Compound	System	Method	Remark	Result
Mg-for-Ru substitution in amorphous Ru70Ta30	sample mean, one value per site	RPBE on r2SCAN geometries	not checked against measurements; a learned potential made the glass	energy of substitution with Mg and Ru chemical potentials taken from the bulk elements 0.72 eV
InGaZnO4 (R3m) with P on 11.1% of the Zn sites (1.4×10²¹ cm⁻³)	crystal with Ga and Zn in separate layers, periodic array of neutral dopants, at the undoped r2SCAN lattice, site symmetry m, no spin-orbit coupling	r2SCAN	not checked against measurements; the host is distorted throughout the cell; another form is close in energy, and other methods may prefer it; one dopant per cell can't show mixed charge states	free-electron count per dopant 1
CH3O adlayer on Al-terminated tetragonal D0₂₃ ZrAl3(110)	supercell area of 1.47 nm²	optB88-vdW//rev-vdW-DF2	not checked against measurements; the surface itself rearranges; at best metastable in rev-vdW-DF2; may be far too high, as forms that rebuild the surface were set aside	adlayer energy of formation normalized per adsorbate, 12.2 adsorbates per nm², reference gases CH4, H2O and H2 -0.15 eV; adlayer energy of formation normalized per adsorbate, 16.3 adsorbates per nm², reference gases CH4, H2O and H2 0.83 eV
amorphous In-Ga-O with In:Ga = 1:5	Ga atom (bonded to 5 O; 3.30 Å from the defect) at an O vacancy holding one H (charge -1; as H on metal; the missing O was bonded to 3 Ga; nearest metals Ga at 1.8 Å, Ga at 1.8 Å, Ga at 2.0 Å, Ga at 3.3 Å and Ga at 3.6 Å)	HSE06 on r2SCAN geometries	such values missed their lab check; a learned potential made the glass; metals trap two of the electrons, and in HSE06 such forms are almost never as stable as charge +1	⁷¹Ga quadrupole coupling constant (C_Q) 7.9 MHz
IrF on B-precovered Ir(111) (23.3 B/nm²)	supercell area of 1.03 nm²	rev-vdW-DF2	the surface itself rearranges; the search may have missed a lower arrangement of the layer	adsorbate net charge from Bader charge analysis -0.76 e; ΔWF on adsorption 0.48 eV; highest adsorbate normal-mode frequency (harmonic approximation) 576 cm⁻¹
zinc substituting for hafnium near the interface of amorphous HfO2 on amorphous InGaZnO4	2.6 Å from interface 2 in a-HfO2, coordinated by 6 O	HISS	one site in one model; includes a wider rearrangement of the stack; the same calculation in HSE06 missed its lab check	U_eff (q = -1) -0.66 eV
zinc-blende ZnS(110), with one H2S for each top Zn, a third of them split into SH and H	band of the antisymmetric Si-C stretch of CH3 bonded to Si (mixed with the rock of CH3 bonded to Si; one mode per cell) at the reacting site after the step S-H* + SiMe3(NMe2) → S-SiMe3* + HNMe2, 1.2 nm² cell	PBEsol	the product may have lower forms	d_avg of the bonds involved in the stretching mode 1.861 Å
OH-covered a-SiO2 with 4.1 OH nm⁻²	reaction O-H* + O-Sb(NMe2)2* → (O)2Sb(NMe2)* + HNMe2 (later ligand exchange; following O-H* + Sb(NMe2)3 → O-Sb(NMe2)2* + HNMe2; the grafted Sb is bonded to one O of the surface), 1.45 nm² supercell	transition-state theory on HSE06-D3(BJ)//r2SCAN+rVV10	r2SCAN+rVV10 missed its lab check on barriers; may be largely strain; one patch of a glass that a learned potential made; the products lie above the transition state	common logarithm of the reaction rate constant over the barrier (s⁻¹) at T = 100 °C 10.1; common logarithm of the reaction rate constant over the barrier (s⁻¹) at T = 200 °C 10.6; common logarithm of the reaction rate constant over the barrier (s⁻¹) at T = 300 °C 10.9; common logarithm of the reaction rate constant over the barrier (s⁻¹) at T = 400 °C 11.1
the aqueous cleavage of the Mo-O bond of MoO2(OH)-OMoO2OH (a cluster model of MoO3) by HF2⁻	no further explicit waters, etchant at 1 mol/L, a path on which the metal first binds the new group	PBE0-D3(BJ)/SMD//B3LYP-D4	this method missed its lab check; another path, with a much lower barrier, may be taken instead; the metal has fewer neighbors than in many solids, so may react far more easily than its film; the metal may hold too few waters; with so few waters the barrier may be far off; ωB97M-V's barriers on metals are below measured ones; forms with a further bridge, which can be much lower, were left out	Gibbs free energy of activation ΔG‡ at 25 °C for the greatest climb from the reactants or any previously reached minimum 20.5 kJ/mol; log10 of the per-bond transition state theory rate in s⁻¹ at 25 °C in 1 M etchant 9.2
zinc-blende ZnTe	carbon incorporated on the zinc sublattice, neutral point defects, number density 1·10²⁰ cm⁻³	r2SCAN + T-matrix and Boltzmann transport	this method missed its lab check	lattice thermal conductivity suppression (1 − κ_L/κ_L,0) at 300 K 43 %; thermal resistivity increment ΔW (300 K) 42 m K/kW
reaction RhCp(CO)2* → Rh(CO)2* + (Cp)* on Rh(211) precovered with 7.3 CO per nm²	supercell area of 1.78 nm²	optB88-vdW//rev-vdW-DF2	the same calculation in rev-vdW-DF2 missed its lab check on clean surfaces' barriers; the barrier may be too high, as the path starts above the reactants' lowest state	activation energy from the adsorbed reactant 0.85 eV; transition-state energy referenced to the vapour-phase reactant -2.56 eV
amorphous In-Ga-Zn oxide (In:Ga:Zn = 2:1:3)	Zn atom (bonded to 3 O; to 4 O without the defect; 1.44 Å from the defect) at an O vacancy (charge 0; the missing O was bonded to 2 In and 2 Zn; nearest metals Zn at 1.4 Å, In at 1.8 Å, Zn at 1.9 Å, In at 2.5 Å and In at 3.5 Å)	HSE06 on r2SCAN geometries	such values missed their lab check; a learned potential made the glass	C_Q (e²qQ/h) of ⁶⁷Zn -16.1 MHz
Si–O bond cleavage in Si(OSiH3)(OH)2-OH (a cluster model of SiO2) by H2F3⁻ in aqueous solution	microsolvated by 3 extra waters, 1 mol/L etchant, associative route	PBE0-D3(BJ)/SMD//B3LYP-D4	this method missed its lab check; the change with temperature is unreliable	log10 of the per-bond transition state theory rate in s⁻¹ at 80 °C in 1 M etchant 3.3
β-SiC	rhenium incorporated on the carbon sublattice, net charge +1 e, 2 unpaired e⁻, Re relaxed away from the ideal site	PBEsol	from a small supercell, whose images affect the defect strongly	Re–Si distance for the 3 nearest Si atoms among the neighbors of Re and of its initial site 2.22 Å; longitudinal force constant between Re and each of the 3 nearest Si atoms neighboring it or its starting site 19.0 eV/Å²; Re–C distance for the 3 nearest C atoms among the neighbors of Re and of its initial site 2.32 Å; longitudinal force constant between Re and each of the 3 nearest C atoms neighboring it or its starting site 4.8 eV/Å²; distance r(Re–Si) to the 4th nearest Si (counting atoms neighbouring Re or its site before relaxation) 2.67 Å; longitudinal spring constant between rhenium and its 4th nearest silicon atom among the neighbors of its relaxed and initial positions 0.9 eV/Å²
NH2- and NH-covered beta-phase Si3N4(0001) (6.0 and 6.0 per nm², respectively)	O atom (in C5H4F3O2, which has no bond to the surface; bonded to C; accepting 2 H bonds from N; one of 2 alike) of reacted trifluoroacetylacetone (enol) (split into C5H4F3O2 (with no bond to the surface) and H (on N)), surface concentration Γ = 0.67 nm⁻²	r2SCAN ΔSCF on r2SCAN+rVV10 geometries	its lab check passed, but had no case like this; other products may be lower	O 1s binding energy (referenced to the vacuum level of the adsorbate-free surface, calibrated to one measured line) 534.99 eV
Si–O bond cleavage in SiF3-OSi(OH)3 (a cluster model of SiO2) by HF2⁻ in aqueous solution	microsolvated by 4 extra waters, 1 mol/L etchant, associative route	ωB97M-V/SMD//B3LYP-D4	this method missed its lab check	electronic energy of INT3 (adduct) relative to the separated reactants -133.6 kJ/mol; TS4 electronic energy relative to infinitely separated reactants (Si-O bond scission) -114.7 kJ/mol; E_elec(PC) rel. to isolated reactants -138.9 kJ/mol